A nearest-neighbor Al(Si)–C(Si) pair in 3C-SiC (F4̄3m, cubic) (3C polytype, charge 0, spin 1/2, about Cs symmetry, nucleus: C with 1 C at 1.59 Å, 2 Si at 1.94 Å and 1 Al at 2.19 Å, with the most spin) was studied in PBEsol on HSE06 geometries, where its isotropic ¹³C hyperfine coupling constant equals 25.4 MHz, its dipolar ¹³C hyperfine coupling constant T (A∥ = a_iso + 2T) equals 27.8 MHz and its atomic spin population (Voronoi partitioning) equals 0.292 electrons.

An In(C) center in diamond (C) (charge +1, spin 1, about C3v symmetry, nucleus: C with 4 C at 1.52 to 1.55 Å, 2.28 Å from the atom with the most spin, mean of 6 alike) was studied in DD-PBE0 on HSE06 geometries, where its isotropic ¹³C hyperfine coupling constant equals 11.0 MHz, its dipolar ¹³C hyperfine coupling constant T (A∥ = a_iso + 2T) equals 2.77 MHz and its atomic spin population (Voronoi partitioning) equals 0.039 electrons.